Within LAK on r²SCAN geometries, a hydroxyl's O at interstitial H (charge +1) in amorphous InGaZnO4 quenched at 3 K/ps (remark: such values missed their lab check; a learned potential made the glass; some sites include a lasting rearrangement of the glass) is found to have a size of the quadrupole coupling C_Q of ¹⁷O (mean over the 3 sites where it's bonded to 1 In, 1 Ga and 1 Zn) of 5.69 MHz, a size of the quadrupole coupling C_Q of ¹⁷O (mean over the 3 sites where it's bonded to 1 In and 1 Zn) of 5.52 MHz and a size of the quadrupole coupling C_Q of ¹⁷O (mean over the 4 sites where it's bonded to 1 In and 2 Zn) of 5.09 MHz.